- TaWMo4 intermetallic in C2/m, No. 12: r²SCAN volume 16.0 Å³ per atom
- WC-type VN in P-6m2: PET-OMAD-S (machine-learned potential) shear modulus (Hill average) 258.0 GPa, Young's modulus (Hill average) 605.4 GPa, elastic constant C11 615.0 GPa, elastic constant C12 124.1 GPa, elastic constant C13 126.2 GPa, elastic constant C33 820.7 GPa [experiment: VN (Fm-3m): shear modulus = 159 GPa (isotropic average); VN (cubic, Fm-3m): Young's modulus = 380 GPa (298 K)]
- Cs2KRbAu4Se4 in Imm2, No. 44: r²SCAN lattice constant a 6.995 Å, lattice constant b 13.75 Å, lattice constant c 8.616 Å, density 5.988 g/cm³, mean distance to the nearest neighbour 2.795 Å, shortest distance from Se to its first shell of neighbours 2.432 Å
- ZrTaHf2 intermetallic in Fm-3m, No. 225: HSE06 density of states within about 0.2 eV of the Fermi level 1.599 states/eV per atom, mean Fermi velocity 3.369 10⁵ m/s